Calculated properties

With r2SCAN on HSE06 geometries, we obtain for a Fe interstitial defect in GaN (gallium nitride) (charge +3, spin 5/2, about C3v symmetry, nucleus: Ga with 4 N at 1.93 to 1.99 Å, 3.87 Å from the atom with the most spin, mean of 3 alike) a ⁶⁹Ga quadrupole coupling constant of 12.1 MHz and a N↑ − N↓ in the atom's Voronoi cell of 0.001 electrons.
Calculations on interstitial O next to interstitial O in beta-Ga2O3 (C2/m) (charge +1, spin 1/2, about C1 symmetry, nucleus: Ga with 4 O at 1.79 to 2.03 Å, 2.41 Å from the atom with the most spin) with r2SCAN on HSE06 geometries (remark: this charge is never the stable one) yield a ⁶⁹Ga quadrupole coupling constant of 69.4 MHz and a N↑ − N↓ in the atom's Voronoi cell of -0.002 electrons.
With PBEsol on HSE06 geometries, we obtain for F on O's site next to N on O's site in InGaZnO4 (P2/m) (Ga and Zn ordered in rows, charge +1, spin 1/2, on the O site with 2 Ga and 2 Zn at a mean 2.03 Å and the O site with 3 In and 1 Zn at a mean 2.12 Å, about Cs symmetry, nucleus: Ga with 4 O at 1.87 to 2.21 Å and 1 N at 1.92 Å, 1.92 Å from the atom with the most spin, mean of 2 alike) a ⁶⁹Ga quadrupole coupling constant of 20.5 MHz and a N↑ − N↓ in the atom's Voronoi cell of -0.006 electrons.
Calculations on Ga on Si's site in 4H-SiC (P63mc) (4H polytype, charge 0, spin 1/2, on the hexagonal site of Si, about C1 symmetry, nucleus: Ga with 4 C at 1.98 to 2.06 Å, part of the defect, 2.06 Å from the atom with the most spin) with DD-PBE0 on HSE06 geometries yield a ⁶⁹Ga quadrupole coupling constant of 26.0 MHz and a N↑ − N↓ in the atom's Voronoi cell of 0.025 electrons.